DFT results

Task: estimate the harmonic transition-state theory on optB88-vdW//rev-vdW-DF2 result for the reaction MoP(PF3)3* → Mo(PF3)3* + P* on Mo/N-terminated β-Mo2N(001) (remark: the same calculation in rev-vdW-DF2 missed its lab check on barriers; the program warned about an electronic state; no saddle was found on the path).
Answer: lg(k_fwd/s⁻¹) at 200 °C 10.2, lg(k_fwd/s⁻¹) at 300 °C 10.6, lg(k_fwd/s⁻¹) at 400 °C 10.8 and log10(k_rev/s⁻¹) at 300 °C, per site at unit coverages 11.0

Task: estimate the PBE0-D3(BJ)//ωB97X-D3(BJ) result for the gas-phase abstraction Ir(MeCp)(chd) + F → Ir(cyclo[CH2CHCHCHCHCH])(MeCp) + HF (chd: 1,3-cyclohexadiene) (remark: the same calculation in ωB97M-V missed its lab check on transition metals' reaction enthalpies).
Answer: Δ_rH(298 K) -187.9 kJ/mol

Task: estimate the LAK on r²SCAN geometries result for an O atom (bonded to 1 Ga and 2 Zn; 1.89 Å from the defect) at interstitial H (charge +1; as a hydroxyl; nearest metals Ga at 2.5 Å, Zn at 2.5 Å, Zn at 2.8 Å, Ga at 3.0 Å and Zn at 3.3 Å) in amorphous Ga-Zn mixed oxide with a molar Ga-to-Zn ratio of 1:2 (remark: such values missed their lab check; a learned potential made the glass; includes a lasting rearrangement of the glass).
Answer: ¹⁷O C_Q 3.62 MHz

Task: estimate the DFT (LDA) result for Co substituting for Ni at the Σ7 (321)[-111] symmetric tilt grain boundary in CsCl-type NiAl (3.26 solute atoms per nm²) (remark: the functionals differ on the solute's moment).
Answer: Co solute magnetic moment 0.00 μ_B